tetragonal Sr2LaNbO6 in P4/mmm, #123 by PBE -> lowest optical phonon at the zone centre (negative if imaginary) -283.2 cm⁻¹
1T-tin diselenide in P-3m1, #164, 2 GPa by PBE+D3(BJ) -> lowest optical phonon at the zone centre (negative if imaginary) 134.5 cm⁻¹
trigonal Cu2Al3 in P-3m1, #164, (0001)-plane biaxial strain: +0.8% by EAM (force field) -> lowest optical phonon at the zone centre (negative if imaginary) 105.4 cm⁻¹
rhombohedral Hg4SSeTe2 in R3m, #160 by PET-OMAD-S (machine-learned potential) -> lowest optical phonon at the zone centre (negative if imaginary) 13.39 cm⁻¹